crystal  space group  system  theory  remark  average electron effective mass [mₑ]  expt.
ordered GaAs0.75P0.25  Cm, #8  under biaxial strain of -3% in the (001) plane, other dimensions fixed  PBE+D3+SOC  -  0.15  GaAs0.75P0.25 (alloy, F-43m): electron mass 0.15 m_e (5.7e+18 carriers per cm³, 300 K, n-type, reflectivity and Faraday rotation)
C2GeTi  P3m1, #156  -  GGA-PBEsol  -  0.65  -
GeHfO8Si2  Cmm2, #35  -  r2SCAN meta-GGA  -  0.46  -
Cd2Te3Zn  Cm, #8  ordered, space group Cm  GGA-PBEsol  -  0.06  -
CuN2RbTi  P-4m2, #115  -  GGA-PBEsol  -  0.43  -
BST50 (BaSrTi2O6)  Pm, #6  (100) biaxial strain, ε = +1.6%  TPSS  -  0.61  -
tungsten trioxide (WO3)  Cmcm, #63  uniaxial strain ε = -2% along [100]  GGA-PBEsol  -  0.36  unstrained WO3 (P21/c): electron mass 0.9 m_e (298 K, approximate value)
Cd2S3SeZn2  P3m1, #156  -  GGA-PBE  -  0.12  -
ScInN2  R-3m  -  rev-vdW-DF2  doubtful  0.70  -
beta-copper(I) tetraiodomercurate(II)  -  under biaxial strain of +2.4% in the (100) plane, other dimensions fixed  DFT-LDA  -  0.17  -
ordered Ge0.9Si0.1  Imm2, #44  -  PBE+rVV10L  doubtful: the gap is so narrow that the bands may be inverted  0.11  -
Ba3O5Ti  I4/mcm, #140  under biaxial strain of +1% in the (110) plane, other dimensions fixed  vdW-DF2  -  1.50  -